| Compound | Symmetry | System | Method | Calculated band gap [eV] |
|---|---|---|---|---|
| Mn2ZnSi3 | Amm2 | - | DFT-HSE06 | 1.79 |
| Cd5Mn2Fe8Ga6S28 | P1 | - | DFT-r2SCAN | 0.89 |
| PbSn6GeS8 | Pm | - | DFT-HSE06 | 1.23 |
| V4Mo3O19 | P21/m | - | DFT-HSE06 | 3.07 |
| Al2AsSe5 | P21/c | no spin | r2SCAN+rVV10 | 1.34 |
| VWNi2 | P21/m | - | DFT-r2SCAN | 0.00 |
| Ba3Pb2(BO3)3Cl | C2221 | - | DD-RSH-CAM with spin-orbit coupling | 5.15 |
| ScFeGe | P-62m | - | DFT-r2SCAN | 0.00 |